In on Sn's site next to In on Sn's site in rutile SnO2 (P42/mnm) (charge -1, spin 1/2, about Cs symmetry, nucleus: Sn with 6 O at 2.05 to 2.08 Å, 4.76 Å from the atom with the most spin, mean of 2 alike) was studied in PBEsol on HSE06 geometries, where its net unpaired spin inside the atomic Voronoi polyhedron equals 0.000 electrons. Within PBEsol + non-self-consistent spin-orbit coupling on rescaled r2SCAN geometries, a freestanding 0.72 nm (0001) film of tantalum nitride (TaN) (P-6m2, no. 187) (5 atomic layers thick, Ta-terminated top and bottom, top side covered with 6.7 ordered H adatoms per nm², current in the [1-100] direction at 300 K) (remark: not checked against measurements; functionals differ widely on its moments) is found to have a ballistic conductance per unit width at E − EF = -0.2 eV of 5.78 G₀/nm, a ballistic conductance per unit width at E − EF = -0.1 eV of 5.02 G₀/nm, a ballistic conductance per unit width at E − EF = +0.1 eV of 4.09 G₀/nm and a ballistic conductance per unit width at E − EF = +0.2 eV of 3.62 G₀/nm. The band of the O-H stretch of OH bonded to Hf (the higher in wavenumber of 2 such; one mode per cell) at the reacting site after the step Hf-O-H* + Ti(OMe)4 → Hf-O-Ti(OMe)3* + MeOH (earlier: HfCl4 binds at O-H and loses Cl as HCl, then H2O replaces the grafted group's Cl with OH, releasing HCl (three times)) on (101) surface of α-cristobalite SiO2 with 4.9 Q³ silanols/nm² (computational cell 1.6 nm² in area) was studied in PBEsol (remark: not checked against measurements; the product may have lower forms; rough, from few k-points), where its IR band intensity per simulation cell (sum over both field directions parallel to the surface) equals 180 km/mol. The etch step (*N)2(*NH)Si(NH2) + HF(g) + H2O(g) → (*N)2(*NH)SiF + H2O(g) + NH3(g) (HF replacing NH2, with H2O as the proton's relay) on β-phase Si3N4(0001) with mixed surface termination, 6.0 NH2 plus 6.0 NH per nm² (periodic surface cell, 1.50 nm² in area) was studied in transition-state theory on HSE06-D3(BJ)//r2SCAN+rVV10 (remark: r2SCAN+rVV10 missed its lab check on barriers; a lower path may exist), where its log10 of the rate constant (s⁻¹) from the adsorbed state at 25 °C equals -10.4, its log10 of the rate constant (s⁻¹) from the adsorbed state at 250 °C equals -0.2 and its log10 of the rate constant (s⁻¹) from the adsorbed state at 600 °C equals 5.3. Within PBEsol on r2SCAN geometries, silver on the niobium site (AgNb) in niobium nitride Nb4N3 (I4/mmm, no. 139) (lowest of the nonequivalent sites, elemental-reference or zero-vacancy-energy bounds for the rich limits, equilibrium with other compounds disregarded) (remark: not checked against measurements) is found to have a defect formation energy of dissolved Ag, Nb-rich chemical potentials, bulk Ag reference of 3.62 eV and a defect formation energy of dissolved Ag, N-rich chemical potentials, bulk Ag reference of 1.59 eV. Within HSE06 on r2SCAN geometries, a Zn atom (bonded to 5 O; 3.30 Å from the defect) at an O vacancy (charge 0; the missing O was bonded to 2 Ga and 1 Zn; nearest metals Zn at 1.5 Å, Ga at 1.8 Å, Ga at 2.1 Å, Zn at 3.1 Å and Zn at 3.3 Å) in amorphous phase of In-Ga-Zn-O with 1:1:2 cation stoichiometry (remark: such values missed their lab check; a learned potential made the glass; includes a lasting rearrangement of the glass) is found to have a ⁶⁷Zn quadrupole coupling constant (C_Q) of 27.5 MHz. Within PBEsol (partly with r2SCAN force constants) + T-matrix, gold on the carbon site (AuC) in 4H-silicon carbide (P63mc, no. 186) (4H host, defect with net charge +1 on the hexagonal carbon lattice site) (remark: not checked against measurements; the defect's scattering is probably a little low; a charged defect's resonance can depend on the cell's size; from a small supercell, whose images affect the defect strongly) is found to have a lowest resonance frequency of phonon scattering from scattering phase shifts, sharp and broad resonances alike of 1.5 THz. Within HSE06, niobium on the zirconium site (NbZr) in m-zirconia (charge 0, spin 1/2, about C1 symmetry, nucleus: Nb with 7 O at 2.00 to 2.27 Å, part of the defect and with the most spin) is found to have a net unpaired spin inside the atomic Voronoi polyhedron of 0.771 electrons, a site-projected net spin of s character (PAW sphere) of 0.006 electrons, a spin-up minus spin-down p occupation in the atom's PAW sphere of 0.007 electrons and a d-orbital spin population in the atom's PAW sphere of 0.753 electrons. Within r2SCAN-D4//ωB97X-D3(BJ), the reactant complex of the gas-phase abstraction Ta(CH3O)5 + OH → Ta(CH3O)4(HCHO) + H2O (doublet) (remark: not checked against measurements) is found to have a ΔH(298 K) relative to separated reactants of -127.3 kJ/mol. Si on Al's site next to Si on Al's site in theta-Al2O3 (C2/m) (charge +1, spin 1/2, on the Al site with 4 O at a mean 1.77 Å and the Al site with 4 O at a mean 1.77 Å, about Cs symmetry, nucleus: Al with 6 O at 1.86 to 2.00 Å, 3.31 Å from the atom with the most spin) was studied in r2SCAN on HSE06 geometries (remark: this charge is never the stable one), where its ²⁷Al CQ equals 3.34 MHz and its net unpaired spin inside the atomic Voronoi polyhedron equals 0.019 electrons. A Ga atom (bonded to 4 O; 3.44 Å from the defect) at interstitial H (charge -1; as H on metal; nearest metals In at 2.0 Å, In at 2.0 Å, Zn at 2.6 Å, Zn at 3.0 Å and Ga at 3.2 Å) in amorphous phase of In-Ga-Zn-O with 5:1:3 cation stoichiometry was studied in r²SCAN (remark: such values missed their lab check; a learned potential made the glass; usually not the lowest form at this charge), where its C_Q (e²qQ/h) of ⁷¹Ga equals -7.6 MHz and its quadrupolar asymmetry parameter ηQ equals 0.26. Within r2SCAN+rVV10 with HSE06 band edges, Cr on Sb's site in stibnite Sb2S3 (Pnma) (on the 4c site with 5 S neighbours at a mean 2.70 Å) (remark: a further charge may be stable; a charge may not be stable; the carriers may be the host's own; this method missed its lab check) is found to have a lowest value of q among the stable charge states of -3 e. Si–Br bond scission by OH⁻(aq) in the Si(SiH3)3–Br cluster representing a halogen-etched Si surface (1 explicit waters beyond the reactants, c(etchant) = 1 mol/L, direct, no adduct) was studied in PBE0-D3(BJ)/SMD//B3LYP-D4 (remark: this method missed its lab check; with so few waters the separated reactants lie too high, so the etchant seems too reactive), where its Gibbs energy change ΔG for forming the prereaction complex from the separated reactants at 25 °C equals 33.8 kJ/mol and its relative Gibbs energy of the post-reaction complex (25 °C, separated reactants as zero) equals -111.2 kJ/mol. The band of the twist of BH2 bonded to Ge and Si (one mode per cell) at the reacting site after the step BH3(g) → BH2* + H* (at the two atoms of one dimer (bare Si and bare Ge)) on H/Si(001)-(2×1) (fully covered apart from the reacting sites) (computational cell 2.4 nm² in area) was studied in r2SCAN+rVV10 (remark: not checked against measurements; other bonds also changed, which the equation doesn't show; the product may have lower forms), where its IR intensity per cell with the field normal to the surface equals 0.0 km/mol. An ordered monolayer of the alcohol C12H26O (R-OH → RO* + H*, R = dodecyl, H* on a surface anion) on clean β-Ga2O3(010) slab was studied in optB88-vdW on rev-vdW-DF2 geometries (remark: this kind of calculation missed its lab check; at one density or more, includes a rearrangement of the surface), where its most favourable monolayer density in terms of energy per molecule (of 1.46, 2.91 and 4.37) equals 1.46 molecules/nm². Within r2SCAN on HSE06 geometries, the vacancy–vacancy complex (VO–VGe) in quartz-type germanium dioxide (charge +1, spin 1/2, about C1 symmetry, nucleus: Ge with 4 O at 1.74 to 1.77 Å, 1.77 Å from the atom with the most spin) is found to have a germanium-73 quadrupole coupling constant (QCC) of 9.31 MHz and a net unpaired spin inside the atomic Voronoi polyhedron of -0.008 electrons. Sn substituting for Al at the (112)[1-10] symmetric tilt grain boundary in θ-CuAl2 (solute coverage 1.21 atoms/nm²) was studied in PBEsol + Landauer transport (remark: the same calculation in r2SCAN missed its lab check on pure metals' clean boundaries; may include another fault beside the boundary; a lower structure may exist; may not be converged), where its segregation-induced change in GB specific resistance equals 0.014 fΩ m², its Sharvin-corrected specific resistance equals 0.530 fΩ m², its ⟨R⟩, average electron reflection probability equals 35.3 % and its conductance per area from the Landauer formula equals 0.6656 ×10¹⁵ S/m². An O atom (bonded to 1 In, 1 Ga and 1 Zn; 3.68 Å from the defect) at interstitial H (charge +1; as a hydroxyl; nearest metals Ga at 2.4 Å, In at 2.6 Å, Ga at 2.7 Å, Zn at 2.9 Å and Ga at 3.2 Å) in amorphous phase of In-Ga-Zn-O with 1:3:2 cation stoichiometry was studied in r²SCAN (remark: not checked against measurements; a learned potential made the glass; without the cell's charged background, about 0.2 eV higher per unit of positive charge; with the core hole its sign may differ), where its O 1s binding energy shift without final-state effects, relative to the O average in the defect-free film equals -0.29 eV and its initial-state ΔBE(O 1s) vs. the same atom without the defect equals 0.09 eV. Within rev-vdW-DF2, CHOH adsorbed on Ru(0001) precovered with 1.3 hfac per nm² (1.59 nm² cell, hfac: hexafluoroacetylacetonate) is found to have a net Bader charge of the adsorbate of -0.31 e, a ΔΦ_ads of -0.12 eV and a highest harmonic vibrational frequency of the adsorbate of 3429 1/cm. Al(N(CH3)2)F2* → AlF2* + N(CH3)2* on the Al-terminated D0_23-ZrAl3(110) surface was studied in harmonic transition-state theory on RPBE//rev-vdW-DF2, where its log10(kf/s⁻¹) at 200 °C equals 5.9, its log10(kf/s⁻¹) at 300 °C equals 7.2, its log10(kf/s⁻¹) at 400 °C equals 8.2, its log10(k_rev/s⁻¹) at 300 °C, per site at unit coverages equals 6.7 and its log10 of the reactive sticking probability at 300 °C equals 0.0. antipolar orthorhombic (Pbca) HfO2 with Ca on 6.25% of the cation sites and compensating vacancies on 3.12% of the O sites (clamped to the polar phase's (001) plane at -2% biaxial strain, in its own lowest orientation, one quasi-random Hf30Ca2O62 cell) was studied in r²SCAN (remark: not checked against measurements), where its energy relative to the polar orthorhombic Pca2_1 film equals -47.9 meV per formula unit. Rh on In's site in wurtzite InN (P63mc) (with the pure elements as reservoirs) was studied in r2SCAN with HSE06 band edges (remark: an unsure finite-size correction; not checked against measurements), where its defect formation energy E^f for a mid-gap Fermi level equals 1.65 eV and its preferred defect charge q with the electron chemical potential at mid-gap equals 2 e. a V_O–H complex near the a-SiO2/β-Ga2O3(-201) interface (1.0 Å into β-Ga2O3 from interface 1) was studied in HSE06 (remark: one site in one model; the passivant doesn't stay bonded at the defect; its depth differs with its charge; this method missed its lab check), where its A_iso(69Ga) of the atom with the highest spin population, q = +2 equals 1296.7 MHz. an adsorbed iridium cluster of 2 atoms on clean monoclinic WO3(001) (unreacted adsorbed state) was studied in r2SCAN+rVV10 (remark: this method missed its lab check; an atom lies within the surface), where its heaped or upright form energy, taken relative to the flat-lying form equals 0.50 eV.